Task: estimate the r2SCAN molecular dynamics result for the recoil ejection of HfF3 from the surface of fluorinated monoclinic HfO2(001), with 7.6 bridging F per nm², then modified (O replaced by 2 F: 0.9 per nm²) (kick along the outward normal to the group HfF3 as a whole with ligands that it shared with its neighbours, which has 4 Hf-O and 3 F-Hf bonds to the surface and whose Hf lies 2.30 Å below the highest atom, 1.06 nm² cell at 0 K) (remark: not checked against measurements; may be off, as the trajectory didn't conserve energy well).
Answer: est. post-escape outward K.E. of HfF₃O (recoil energy 23.94 eV) 0.01 eV